[DFT-PBEsol] WCu in R-3m, on the lattice of TiCu: average nearest-neighbour interatomic distance = 2.654 angstrom, mean bond length between the W site and its 12 nearest neighbours = 2.691 angstrom
[DFT-PBEsol] Mg5ZnP2BiAs in No. 38, same cell size and shape as Cd5ZnP2BiAs: average nearest-neighbour interatomic distance = 2.522 angstrom, average Mg-site bond length (first coordination sphere) = 2.675 angstrom
[DFT-PBE] La3YO6 in No. 156, (0001) biaxial strain, ε_∥ = +1%, ε_⊥ = 0: average nearest-neighbour interatomic distance = 2.398 angstrom, distance from lanthanum to the closest atom in its first coordination shell = 2.345 angstrom, maximum distance from La to its first-shell neighbors = 2.697 angstrom
[DFT-PBEsol] Mg3Pb in No. 194, same cell size and shape as Mg3Ge: average nearest-neighbour interatomic distance = 2.933 angstrom, mean bond length between the Pb site and its 9 nearest neighbours = 3.050 angstrom
[DFT-PBE] tetragonal CaWO4, (001) biaxial strain, ε_∥ = -3%, ε_⊥ = 0: average nearest-neighbour interatomic distance = 1.904 angstrom, distance from calcium to the closest atom in its first coordination shell = 2.407 angstrom, maximum distance from Ca to its first-shell neighbors = 2.443 angstrom
[DFT (r2SCAN)] Ta2ZrMoC2 in No. 156, same cell size and shape as Ta2VMoC2: average nearest-neighbour interatomic distance = 2.136 angstrom, mean bond length between the Zr site and its 3 nearest neighbours = 2.217 angstrom
[DFT-PBE] Mn3GaN in No. 221, (001) biaxial strain, ε_∥ = +1.5%, ε_⊥ = 0: average nearest-neighbour interatomic distance = 2.058 angstrom, distance from manganese to the closest atom in its first coordination shell = 1.886 angstrom, maximum distance from Mn to its first-shell neighbors = 1.915 angstrom
[DFT-PBEsol] ordered Hf0.5Ti0.5O2 in No. 141, same cell size and shape as HfSiO4: average nearest-neighbour interatomic distance = 1.785 angstrom, mean bond length between the Ti site and its 4 nearest neighbours = 1.738 angstrom
[DFT (r2SCAN)] In3As2Sb in No. 1, (010) biaxial strain, ε_∥ = +2.25%, ε_⊥ = 0: average nearest-neighbour interatomic distance = 2.718 angstrom, distance from indium to the closest atom in its first coordination shell = 2.684 angstrom, maximum distance from In to its first-shell neighbors = 2.872 angstrom
[DFT-PBE] Fe in No. 139, (110) biaxial strain, ε_∥ = -3.6%, ε_⊥ = 0: average nearest-neighbour interatomic distance = 2.376 angstrom, distance from iron to the closest atom in its first coordination shell = 2.376 angstrom, maximum distance from Fe to its first-shell neighbors = 2.464 angstrom
[DFT (LDA)] Rh2NiCu in Cm, +1.5% uniaxial strain along [100], other dimensions held: average nearest-neighbour interatomic distance = 2.541 angstrom, distance from copper to the closest atom in its first coordination shell = 2.552 angstrom, maximum distance from Cu to its first-shell neighbors = 2.626 angstrom
[DFT (r2SCAN)] IrO2, two-dimensional crystal, in-plane strain: +0.5%, biaxial: average nearest-neighbour interatomic distance = 2.024 angstrom, geometric thickness (center to center of the outermost atoms) = 1.789 angstrom, distance from oxygen to the closest atom in its first coordination shell = 2.024 angstrom, maximum distance from O to its first-shell neighbors = 2.024 angstrom
[DFT-PBEsol] Na4AgAlSn2 in No. 12, under uniaxial strain of +2% in the [001] direction, other dimensions fixed: average nearest-neighbour interatomic distance = 2.960 angstrom, distance from silver to the closest atom in its first coordination shell = 2.764 angstrom, maximum distance from Ag to its first-shell neighbors = 2.832 angstrom
[r2SCAN+D3(BJ)] Mo3ReS6Se2 in No. 8, shear strain of +3% between the [100] and [010] directions: average nearest-neighbour interatomic distance = 2.408 angstrom, distance from rhenium to the closest atom in its first coordination shell = 2.356 angstrom, maximum distance from Re to its first-shell neighbors = 2.490 angstrom
[DFT (r2SCAN)] Cs3CdBr5 in I4/mcm, on the lattice of Cs3ZnBr5: average nearest-neighbour interatomic distance = 3.045 angstrom, mean bond length between the Cd site and its 4 nearest neighbours = 2.590 angstrom
[DFT-PBEsol] C, sheet, +1.5% uniaxial strain in its plane, at right angles to a shortest lattice vector: average nearest-neighbour interatomic distance = 1.424 angstrom, geometric thickness (center to center of the outermost atoms) = 0.000 angstrom, distance from carbon to the closest atom in its first coordination shell = 1.424 angstrom, maximum distance from C to its first-shell neighbors = 1.437 angstrom, in-plane transverse strain = -0.254 %
[PBE+D3(BJ)] Sb2Se3 in No. 62, under uniaxial strain of -4.5% in the [001] direction, other dimensions fixed: average nearest-neighbour interatomic distance = 2.707 angstrom, distance from selenium to the closest atom in its first coordination shell = 2.664 angstrom, maximum distance from Se to its first-shell neighbors = 2.769 angstrom
[PBE+D3(BJ)] ReWS4 in No. 187, same cell size and shape as TaWS4: average nearest-neighbour interatomic distance = 2.408 angstrom, mean bond length between the Re site and its 6 nearest neighbours = 2.392 angstrom
[DFT-PBEsol] LuNbN2Br2, two-dimensional crystal, same cell size and shape as ScNbN2Br2: average nearest-neighbour interatomic distance = 2.270 angstrom, geometric thickness (center to center of the outermost atoms) = 5.954 angstrom, mean bond length between the Lu site and its 4 nearest neighbours = 2.212 angstrom
[DFT (r2SCAN)] LaPt5 in No. 191, shear strain of +5.4% between the [1-100] and [11-20] directions: average nearest-neighbour interatomic distance = 2.738 angstrom, distance from platinum to the closest atom in its first coordination shell = 2.648 angstrom, maximum distance from Pt to its first-shell neighbors = 2.775 angstrom
[DFT-PBE] Hf2TiCN2 in No. 44, same cell size and shape as Hf2ZrCN2: average nearest-neighbour interatomic distance = 2.262 angstrom, mean bond length between the Ti site and its 6 nearest neighbours = 2.294 angstrom
[DFT-PBEsol] VW4Ge3Si7 in No. 8, (100) biaxial strain, ε_∥ = -3.6%, ε_⊥ = 0: average nearest-neighbour interatomic distance = 2.521 angstrom, distance from tungsten to the closest atom in its first coordination shell = 2.530 angstrom, maximum distance from W to its first-shell neighbors = 2.773 angstrom
[DFT-PBEsol] Sc2InPAs2 in No. 187, same cell size and shape as Sc2GaPAs2: average nearest-neighbour interatomic distance = 2.528 angstrom, mean bond length between the In site and its 3 nearest neighbours = 2.477 angstrom
[DFT (LDA)] rhombohedral Bi, shear strain of +4.5% between the [1-100] and [0001] directions: average nearest-neighbour interatomic distance = 3.025 angstrom, distance from bismuth to the closest atom in its first coordination shell = 3.025 angstrom, maximum distance from Bi to its first-shell neighbors = 3.578 angstrom